Simulation summary

r2SCAN+rVV10 with HSE06 band edges predicts that Fm-3m NbN(100) on Pnma Sb2S3(100) (remark: this method failed a lab check: a barrier's change between two metals on one substrate) has an n-type Schottky barrier of 0.147 eV and a p-type Schottky barrier of 1.64 eV.
r2SCAN+rVV10 with HSE06 band edges gives tetragonal SrNb4O6(001) deposited on rhombohedral KNdTe2(10-14) (remark: this method failed a lab check: a barrier's change between two metals on one substrate; 4f levels left out) an n-type Schottky barrier of 0.952 eV and a p-type Schottky barrier of 0.637 eV.
r2SCAN+rVV10 with HSE06 band edges gives Fm-3m Pd(110) on Pm-3m SrTiO3(110), fit 2 (remark: this method failed a lab check: a barrier's change between two metals on one substrate) an n-type Schottky barrier of 0.695 eV and a p-type Schottky barrier of 2.64 eV.
r2SCAN+rVV10 with HSE06 band edges predicts that the 1L-WSi2N4/palladium(111) interface (remark: this method failed a lab check: a barrier's change between two contacts, against spectra) has an n-type Schottky barrier of 1.32 eV and a p-type Schottky barrier of 1.38 eV.
r2SCAN+rVV10 with HSE06 band edges predicts that cubic cobalt disilicide (111) deposited on orthorhombic InSbS3(001) (remark: this method failed a lab check: a barrier's change between two metals on one substrate) has an n-type Schottky barrier of 0.797 eV and a p-type Schottky barrier of 1.35 eV.
r2SCAN+rVV10 with HSE06 band edges gives cubic rhodium(100) deposited on cubic indium phosphide (110), fit 4 (remark: this method failed a lab check: a barrier's change between two metals on one substrate) an n-type Schottky barrier of 0.741 eV and a p-type Schottky barrier of 0.640 eV. Experimentally, Rh on InP has a Schottky barrier for holes of 0.81 eV (in hydrogen).
r2SCAN+rVV10 with HSE06 band edges predicts that cubic niobium monoxide (110) deposited on orthorhombic zinc orthostannate (010) [spinel (110)], fit 2 (remark: this method failed a lab check: a barrier's change between two metals on one substrate) has an n-type Schottky barrier of 0.398 eV and a p-type Schottky barrier of 2.42 eV.
r2SCAN+rVV10 with HSE06 band edges predicts that P41212 Ti5Si4(001) on Fm-3m KH(110) (remark: this method failed a lab check: a barrier's change between two metals on one substrate) has an n-type Schottky barrier of 1.05 eV and a p-type Schottky barrier of 3.46 eV.
r2SCAN+rVV10 with HSE06 band edges gives P63/mmc Zr(10-11) on R-3m NaRhO2(10-14), fit 3 (remark: this method failed a lab check: a barrier's change between two metals on one substrate) an n-type Schottky barrier of 0.969 eV and a p-type Schottky barrier of 2.28 eV.
r2SCAN+rVV10 with HSE06 band edges predicts that cubic TmIn3(110) deposited on cubic carbon(110), fit 4 (remark: this method failed a lab check: a barrier's change between two metals on one substrate; 4f levels left out) has an n-type Schottky barrier of 3.98 eV and a p-type Schottky barrier of 1.32 eV.
r2SCAN+rVV10 with HSE06 band edges gives orthorhombic dinickel silicide (001) deposited on cubic YNiSb(110) (remark: this method failed a lab check: a barrier's change between two metals on one substrate) an n-type Schottky barrier of 0.210 eV and a p-type Schottky barrier of 0.190 eV.
r2SCAN with hybrid band edges gives Zr0.6Ti0.4O2 in contact with gallium nitride (remark: a learned potential made the glass; this method failed a lab check: barrier for electrons) a conduction-band offset ΔEc (insulator relative to the semiconductor) of 0.806 eV.
r2SCAN+rVV10 with HSE06 band edges predicts that cubic calcium(111) deposited on rhombohedral CaSnF6(01-12) (remark: this method failed a lab check: a barrier's change between two metals on one substrate) has an n-type Schottky barrier of 0.482 eV and a p-type Schottky barrier of 7.49 eV.
r2SCAN+rVV10 with HSE06 band edges gives cubic AuZn(110) deposited on cubic cobalt triantimonide (110) (remark: this method failed a lab check: a barrier's change between two metals on one substrate) an n-type Schottky barrier of 0.667 eV and a p-type Schottky barrier of 0.127 eV.
r2SCAN+rVV10 with HSE06 band edges predicts that cubic palladium(100) deposited on rhombohedral lithium tantalate (11-20) (remark: this method failed a lab check: a barrier's change between two metals on one substrate) has an n-type Schottky barrier of 1.77 eV and a p-type Schottky barrier of 3.48 eV.
r2SCAN+rVV10 with HSE06 band edges predicts that cubic aluminum(111) deposited on monoclinic indium niobate (110) (remark: this method failed a lab check: a barrier's change between two metals on one substrate) has an n-type Schottky barrier of 0.486 eV and a p-type Schottky barrier of 4.38 eV.